clean Ge(001)-(2×1), reaction GeH3SiH3(g) → GeH2SiH3* + H* (dissociative adsorption) at the two atoms of one dimer (bare Ge and bare Ge), 2.56 nm² simulation cell
functional: transition-state theory on r2SCAN+rVV10
remark: this method missed its lab check on barriers
log10 of the gas-surface reaction rate in s⁻¹ per free site at a reactant gas pressure of 1 Torr and 300 °C: 1.4
log10 of the gas-surface reaction rate in s⁻¹ per free site at a reactant gas pressure of 1 Torr and 400 °C: 1.4
log10 of the gas-surface reaction rate in s⁻¹ per free site at a reactant gas pressure of 1 Torr and 500 °C: 1.4
log₁₀ of the first-order rate constant for reaction from the adsorbed state, in s⁻¹, at 300 °C: 7.7
log₁₀ of the first-order rate constant for reaction from the adsorbed state, in s⁻¹, at 400 °C: 8.4
log₁₀ of the first-order rate constant for reaction from the adsorbed state, in s⁻¹, at 500 °C: 8.9

OH-terminated α-cristobalite SiO2(101) with 4.9 OH nm⁻² as single silanols, reaction O-Si(SiCl3)Cl(OH)* + H2O → O-Si(SiCl3)(OH)2* + HCl (co-reactant's ligand exchange; following O-H* + Si2Cl6 → O-Si(SiCl3)Cl2* + HCl and then O-Si(SiCl3)Cl2* + H2O → O-Si(SiCl3)Cl(OH)* + HCl; the grafted Si is bonded to one O of the surface; SiCl3 = trichlorosilyl), computational cell spanning 1.63 nm^2
functional: transition-state theory on RPBE//r2SCAN+rVV10
remark: r2SCAN+rVV10 missed its lab check on barriers; a higher saddle may lie on the way; a lower path may exist
log10 of the pseudo-first-order rate constant (s⁻¹) for reaction of a free site with the gas at 1 Torr and 100 °C: -10.3
log10 of the pseudo-first-order rate constant (s⁻¹) for reaction of a free site with the gas at 1 Torr and 200 °C: -8.0
log10 of the pseudo-first-order rate constant (s⁻¹) for reaction of a free site with the gas at 1 Torr and 300 °C: -6.5
log10 of the pseudo-first-order rate constant (s⁻¹) for reaction of a free site with the gas at 1 Torr and 400 °C: -5.4
log10 of the first-order rate constant in s⁻¹ for barrier crossing from the adsorbed state at 100 °C: -4.4
log10 of the first-order rate constant in s⁻¹ for barrier crossing from the adsorbed state at 200 °C: -1.0